First-principles data

[MACE-MPA-0 (machine-learned potential)] In3Ru6Ta2Zr (Cmmm, no. 65): polycrystalline shear wave velocity = 2.785 km s⁻¹, Debye temperature ΘD from the average sound velocity = 362.2 K
[HSE06] Sr2CdO3 (Imm2), +2.4% biaxial strain in the (001) plane, other dimensions held: calculated bandgap energy = 2.68 eV
[rVV10] V2TiMoS8 (Pmm2): compression modulus = 52 GPa
[r²SCAN] MoV2O8 (Cmm2, no. 35), under uniaxial strain of -2.25% in the [010] direction: average Poisson strain = 1.426 %